Simulation summary

When the reaction acetone → C3H5O* + H* (by C-H scission) on Cu (111), bare (0.88 nm² cell) is calculated with RPBE//r2SCAN+rVV10 (remark: r2SCAN+rVV10 missed its lab check on barriers), the activation barrier from the adsorbed state is 1.38 eV and the transition-state energy relative to the separated reactants is 1.70 eV.